Computed values

Sc3TaC3 (P21/m) was studied in r2SCAN+rVV10, where its E_f equals -0.75 eV atom⁻¹.

Ag8PbMg16HgGa6S32 (P-42m) was studied in r2SCANh, where its volume equals 22.5 Å^3/atom.

Within r2SCAN+rVV10, NbBe3 (R-3m) is found to have a bulk elastic modulus of 160 GPa.

Sr21Eu2O24 (P2/m) (elements: metals) was studied in r²SCAN, where its formation energy E_f of the most favorable swap defect between two different elements equals 0.18 eV.

In2SeS2 (R-3m) was studied in r²SCAN, where its volumetric mass density equals 5.08 g/cm3, its energy relative to competing phases equals 45 meV/atom and its cohesive energy equals 3.34 eV atom⁻¹.

Within RPBE, the (010) facet of PdAu9Ta12N10 (Pmm2) (remark: on the PdAu side of (010), O next to Pd, H to Au and Pd) is found to have a dissociative chemisorption energy of H2O with fragments on neighbouring sites at the RPBE level of 0.87 eV.

Within r²SCAN, RbLa2InO5 (Pnma) is found to have a volumetric mass density of 6.09 g/cm3, an energy relative to competing phases of 22 meV/atom and a cohesive energy of 5.60 eV atom⁻¹.

Within DD-r2SCANH with spin-orbit coupling, YHf2ZrN5 (Cmcm) is found to have an E_g^dir − E_g (DD-r2SCANH) of 0.28 eV.

S-site P (PS) in CaAgAsS3 (P213) was studied in r2SCAN, against HSE06's band edges, where its photon energy at the acceptor emission maximum equals 1.44 eV and its classical carrier capture barrier ΔE_b equals 1.06 eV.

Within r²SCAN, a single arsenic impurity atom in Pd11Ag24As (Cm) (remark: with the As on Ag) is found to have an enthalpy of solution of the dopant of -0.05 eV, a dopant solution energy at the solubility limit of 1.21 eV, a volume change per dopant atom of 1.6 Å3 and a dopant–vacancy binding energy of 0.68 eV.

Within HSE, ThHf2O6 (P21/c) is found to have a static dielectric constant ε_0 of 37.0.

RaAgAuGeS4 (C2) was studied in r²SCAN, where its volume equals 25.7 Å^3/atom.